the aqueous cleavage of the Si-O bond of SiF3-OSiH3 (a cluster model of SiO2) by OH⁻, 6 further explicit waters, etchant at 1 mol/L, associative path
functional: ωB97M-V/C-PCM//B3LYP-D4
remark: this method missed its lab check
overall free-energy barrier ΔG‡ (25 °C, largest climb from the reactants or any earlier minimum): 55.2 kJ mol⁻¹
base-10 logarithm of the per-bond Eyring rate in s⁻¹ at 25 °C and an etchant concentration of 1 mol L⁻¹: 3.1

wet-etch step in which aqueous HF2⁻ cleaves Ge(OH)3-F at the Ge-F bond, 3 extra explicit H2O, [etchant] = 1 M, associative pathway
functional: ωB97M-V/C-PCM//B3LYP-D4
remark: this method missed its lab check
overall free-energy barrier ΔG‡ (25 °C, largest climb from the reactants or any earlier minimum): 24.3 kJ mol⁻¹
base-10 logarithm of the per-bond Eyring rate in s⁻¹ at 25 °C and an etchant concentration of 1 mol L⁻¹: 8.5

rupture of the Ti–N bond of Ti(OH)3-NHTi(OH)3 (a molecular model of the oxidised surface of titanium nitride) by the HF2⁻ anion in water, 3 additional explicit water molecules, 1 M etchant, pathway in which the metal first binds the incoming group
functional: ωB97M-V/C-PCM//B3LYP-D4
remark: this method missed its lab check; the metal has fewer neighbors than in many solids, so may react far more easily than its film; the metal may hold too few waters; ωB97M-V's barriers on metals are below measured ones; forms with a further bridge, which can be much lower, were left out
overall free-energy barrier ΔG‡ (25 °C, largest climb from the reactants or any earlier minimum): 17.9 kJ mol⁻¹
base-10 logarithm of the per-bond Eyring rate in s⁻¹ at 25 °C and an etchant concentration of 1 mol L⁻¹: 9.7

aqueous hydrolysis of the silicon model compound SiF3-SiH2F at the Si-Si bond, +3 explicit H2O, pure H2O, associative
functional: r²SCAN-D4/SMD//B3LYP-D4
remark: this method missed its lab check
overall free-energy barrier ΔG‡ (25 °C, largest climb from the reactants or any earlier minimum): 83.6 kJ mol⁻¹
log10(k_Eyring/s⁻¹) per bond at 25 °C in pure water: -1.9

NH2O⁻-induced splitting of SiH2(OH)-GeH3 (SiGe model cluster) at its Si–Ge bond under aqueous conditions, 3 extra explicit H2O, [etchant] = 1 M, associative pathway
functional: r²SCAN-D4/SMD//B3LYP-D4
remark: this method missed its lab check; ωB97M-V's barriers for Ge and SiGe are far above those from measured etch rates
overall free-energy barrier ΔG‡ (25 °C, largest climb from the reactants or any earlier minimum): 30.9 kJ mol⁻¹
base-10 logarithm of the per-bond Eyring rate in s⁻¹ at 25 °C and an etchant concentration of 1 mol L⁻¹: 7.4

aqueous cleavage of the Ti-N bond of Ti(NH2)3-NHTi(NH2)3 (a cluster model of a nitrogen-rich nitride of Ti) by acid hydrolysis with H3O⁺, hydrolysis reaction, 3 additional explicit waters, etchant concentration 1 mol/L
functional: r²SCAN-D4/SMD//B3LYP-D4
remark: this method missed its lab check; the metal has fewer neighbors than in many solids, so may react far more easily than its film; the metal may hold too few waters; ωB97M-V's barriers on metals are below measured ones; forms with a further bridge, which can be much lower, were left out
overall free-energy barrier ΔG‡ (25 °C, largest climb from the reactants or any earlier minimum): 37.7 kJ mol⁻¹
base-10 logarithm of the per-bond Eyring rate in s⁻¹ at 25 °C and an etchant concentration of 1 mol L⁻¹: 6.2

the aqueous cleavage of the Ge-Ge bond of Ge(GeH3)3-GeH3 (a cluster model of germanium) by NH2O⁻, 3 further explicit waters, etchant at 1 mol/L, direct path with no adduct
functional: ωB97M-V/C-PCM//B3LYP-D4
remark: this method missed its lab check; ωB97M-V's barriers for Ge and SiGe are far above those from measured etch rates
overall free-energy barrier ΔG‡ (25 °C, largest climb from the reactants or any earlier minimum): 135.1 kJ mol⁻¹
base-10 logarithm of the per-bond Eyring rate in s⁻¹ at 25 °C and an etchant concentration of 1 mol L⁻¹: -10.9

rupture of the B–O bond of B(OH)2-OSi(OH)3 (a molecular model of borosilicate glass) by the OH⁻ anion in water, 2 extra explicit H2O, [etchant] = 1 M, associative pathway
functional: ωB97M-V/SMD//B3LYP-D4
remark: this method missed its lab check
overall free-energy barrier ΔG‡ (25 °C, largest climb from the reactants or any earlier minimum): 48.8 kJ mol⁻¹
base-10 logarithm of the per-bond Eyring rate in s⁻¹ at 25 °C and an etchant concentration of 1 mol L⁻¹: 4.2